compound & symmetry & case & method & remark & result & experimental value \\
\hline
β-Si3N4 & P63/m & -1% uniaxial strain along [1-100] & PBEsol+D3(BJ) & - & m_e* 0.49 m_0 & Si3N4 (amorphous): electron mass = 0.5 m_e (film, approximate value) \\
RuVO4 & Cmmm & +0.5% biaxial strain parallel to (001) & SevenNet-0 (machine-learned potential) & doubtful: it relaxed to a cell whose proportions differ from the given one's by over 8% & V/N 10.6 A^3/atom & - \\